Computed values

Within r2SCAN+U, CsPu<sub>3</sub>F<sub>10</sub> [C2/m, no. 12] is found to have a field gradient Vzz (Cs) of -0.43 ×10²¹ V/m², a field gradient's asymmetry (Cs) of 0.82, a quadrupole coupling size (Cs) of 0.035 MHz and a highest NQR line (Cs) of 0.007 MHz. CaPtGa<sub>3</sub> [Cmcm, no. 63] was studied in r²SCAN, where its field gradient Vzz (Ca) equals -1.29 ×10²¹ V/m², its field gradient's asymmetry (Ca) equals 0.40, its quadrupole coupling size (Ca) equals 1.27 MHz and its highest NQR line (Ca) equals 0.268 MHz. Cs<sub>2</sub>CaPd<sub>3</sub>F<sub>12</sub> [R-3m, no. 166] was studied in r²SCAN, where its field gradient Vzz (Cs) equals 2.63 ×10²¹ V/m², its field gradient's asymmetry (Cs) equals 0.30, its quadrupole coupling size (Cs) equals 0.219 MHz, its highest NQR line (Cs) equals 0.046 MHz, its field gradient Vzz (Ca) equals 3.89 ×10²¹ V/m² and its field gradient's asymmetry (Ca) equals 0.12. Ti<sub>2</sub>AuGa<sub>2</sub> [P4/mbm, no. 127] was studied in r²SCAN, where its field gradient Vzz (Ti) equals -3.53 ×10²¹ V/m², its field gradient's asymmetry (Ti) equals 0.21, its quadrupole coupling size (Ti) equals 21.1 MHz, its highest NQR line (Ti) equals 4.50 MHz, its field gradient Vzz (Ga) equals -5.14 ×10²¹ V/m² and its field gradient's asymmetry (Ga) equals 0.06. Within r²SCAN, Sc<sub>2</sub>Ni<sub>2</sub>Rh<sub>4</sub>C [I4/mmm, no. 139] is found to have a field gradient Vzz (Sc) of -0.77 ×10²¹ V/m², a field gradient's asymmetry (Sc) of 0.00, a quadrupole coupling size (Sc) of 4.09 MHz, a highest NQR line (Sc) of 0.876 MHz, a field gradient Vzz (Ni) of 2.53 ×10²¹ V/m² and a field gradient's asymmetry (Ni) of 0.00. Within r2SCAN+U, BaNbV2O8 [C2/m] is found to have a field gradient Vzz (Ba) of -11.4 ×10²¹ V/m², a field gradient's asymmetry (Ba) of 0.38, a quadrupole coupling size (Ba) of 65.2 MHz, a highest NQR line (Ba) of 33.4 MHz, a field gradient Vzz (Nb) of -5.50 ×10²¹ V/m² and a field gradient's asymmetry (Nb) of 0.19. Within r2SCAN+rVV10, K3AtBr2 [P-3m1] is found to have a field gradient Vzz (At) of 13.2 ×10²¹ V/m², a field gradient's asymmetry (At) of 0.00, a field gradient Vzz (Br) of -1.48 ×10²¹ V/m², a field gradient's asymmetry (Br) of 0.00, a quadrupole coupling size (Br) of 11.0 MHz and a highest NQR line (Br) of 5.52 MHz. Within r2SCAN+U, InGa<sub>2</sub>MoO<sub>6</sub> [C2/c, no. 15] is found to have a field gradient Vzz (In) of 5.96 ×10²¹ V/m², a field gradient's asymmetry (In) of 0.81, a quadrupole coupling size (In) of 111 MHz, a highest NQR line (In) of 17.5 MHz, a field gradient Vzz (Ga) of -4.24 ×10²¹ V/m² and a field gradient's asymmetry (Ga) of 0.57. Rh5Zn2SnB2 [P4/mbm] was studied in r²SCAN, where its field gradient Vzz (B) equals 0.38 ×10²¹ V/m², its field gradient's asymmetry (B) equals 0.55, its quadrupole coupling size (B) equals 0.373 MHz and its highest NQR line (B) equals 0.196 MHz. Within r2SCAN+U, Cu2ZnB2O6 [P21/c] is found to have a field gradient Vzz (Zn) of -4.00 ×10²¹ V/m², a field gradient's asymmetry (Zn) of 0.64, a quadrupole coupling size (Zn) of 11.8 MHz and a highest NQR line (Zn) of 3.31 MHz. MgFeSnF6 [C2] was studied in r2SCAN+U, where its field gradient Vzz (Sn) equals 1.52 ×10²¹ V/m² and its field gradient's asymmetry (Sn) equals 0.35. Sc<sub>6</sub>ZnIn [P4/mmm, no. 123] was studied in r²SCAN, where its field gradient Vzz (Zn) equals -0.25 ×10²¹ V/m², its field gradient's asymmetry (Zn) equals 0.00, its quadrupole coupling size (Zn) equals 0.733 MHz, its highest NQR line (Zn) equals 0.220 MHz, its field gradient Vzz (In) equals 0.75 ×10²¹ V/m² and its field gradient's asymmetry (In) equals 0.00. Within r²SCAN, V<sub>4</sub>FeRh [P4/mmm, no. 123] is found to have a field gradient Vzz (Fe) of -2.87 ×10²¹ V/m², a field gradient's asymmetry (Fe) of 0.00, a field gradient Vzz (Rh) of -7.01 ×10²¹ V/m² and a field gradient's asymmetry (Rh) of 0.00. Ca2RuGa2 [Immm] was studied in r²SCAN, where its field gradient Vzz (Ca) equals 1.23 ×10²¹ V/m², its field gradient's asymmetry (Ca) equals 0.96, its quadrupole coupling size (Ca) equals 1.21 MHz, its highest NQR line (Ca) equals 0.234 MHz, its field gradient Vzz (Ru) equals -3.15 ×10²¹ V/m² and its field gradient's asymmetry (Ru) equals 0.54. Within r2SCAN+U, Ca<sub>3</sub>Mn<sub>2</sub>O<sub>6</sub> [I4/mmm, no. 139] is found to have a field gradient Vzz (Mn) of -4.33 ×10²¹ V/m², a field gradient's asymmetry (Mn) of 0.00, a quadrupole coupling size (Mn) of 34.5 MHz and a highest NQR line (Mn) of 10.4 MHz. NbPd<sub>5</sub>Zn<sub>4</sub> [P4/mmm, no. 123] was studied in r²SCAN, where its field gradient Vzz (Nb) equals -1.17 ×10²¹ V/m², its field gradient's asymmetry (Nb) equals 0.00, its quadrupole coupling size (Nb) equals 9.08 MHz and its highest NQR line (Nb) equals 1.51 MHz.